{"compound": "Ca5SnCl12", "space_group": "C2/m", "method": "r2SCAN+rVV10", "avg. Bader vol. (Ca) [Å^3]": 13.3, "avg. Bader vol. (Sn) [Å^3]": 22.6, "avg. Bader vol. (Cl) [Å^3]": 33.8}
{"compound": "Ti2Ni2Zn", "space_group": "Immm", "method": "r2SCAN", "avg. Bader vol. (Ti) [Å^3]": 10.8, "avg. Bader vol. (Ni) [Å^3]": 16.2, "avg. Bader vol. (Zn) [Å^3]": 14.4}
{"compound": "Rb3CaCu2F9", "space_group": "C2", "method": "r2SCAN+U", "avg. Bader vol. (Rb) [Å^3]": 23.2, "avg. Bader vol. (Ca) [Å^3]": 11.2, "avg. Bader vol. (Cu) [Å^3]": 9.0, "avg. Bader vol. (F) [Å^3]": 14.2}
{"compound": "YZnSi", "space_group": "P63/mmc", "method": "r2SCAN", "avg. Bader vol. (Y) [Å^3]": 16.1, "avg. Bader vol. (Zn) [Å^3]": 18.4, "avg. Bader vol. (Si) [Å^3]": 24.2}
{"compound": "K3LuAs2", "space_group": "Ibam", "method": "r2SCAN+rVV10", "avg. Bader vol. (K) [Å^3]": 26.0, "avg. Bader vol. (Lu) [Å^3]": 17.8, "avg. Bader vol. (As) [Å^3]": 55.6}
{"compound": "C12H14N8S2", "space_group": "C2/c", "method": "r2SCAN+rVV10", "avg. Bader vol. (C) [Å^3]": 9.5, "avg. Bader vol. (H) [Å^3]": 6.2, "avg. Bader vol. (N) [Å^3]": 13.2, "avg. Bader vol. (S) [Å^3]": 24.3}
{"compound": "Sr5Si2I2", "space_group": "Cmce", "method": "r2SCAN+rVV10", "avg. Bader vol. (Sr) [Å^3]": 22.7, "avg. Bader vol. (Si) [Å^3]": 48.6, "avg. Bader vol. (I) [Å^3]": 57.6}
{"compound": "LuThPt2", "space_group": "Amm2", "method": "r2SCAN", "avg. Bader vol. (Lu) [Å^3]": 14.9, "avg. Bader vol. (Th) [Å^3]": 21.4, "avg. Bader vol. (Pt) [Å^3]": 27.2}
{"compound": "NbV2C", "space_group": "Cmcm", "method": "r2SCAN", "avg. Bader vol. (Nb) [Å^3]": 15.1, "avg. Bader vol. (V) [Å^3]": 10.6, "avg. Bader vol. (C) [Å^3]": 11.0}
{"compound": "C11H15N3O5", "space_group": "P21", "method": "r2SCAN+rVV10", "avg. Bader vol. (C) [Å^3]": 7.6, "avg. Bader vol. (H) [Å^3]": 6.1, "avg. Bader vol. (O) [Å^3]": 14.8, "avg. Bader vol. (N) [Å^3]": 13.0}
{"compound": "UPH", "space_group": "P-6m2", "method": "r2SCAN", "avg. Bader vol. (U) [Å^3]": 18.8, "avg. Bader vol. (P) [Å^3]": 22.9, "avg. Bader vol. (H) [Å^3]": 6.1}
{"compound": "Nb5V", "space_group": "Cmmm", "method": "r2SCAN", "avg. Bader vol. (Nb) [Å^3]": 18.1, "avg. Bader vol. (V) [Å^3]": 14.2}